Within HSE06, HfZrPt4Ni2 (space group I4/mmm, #139) is found to have a theoretical energy gap of 0.00 eV.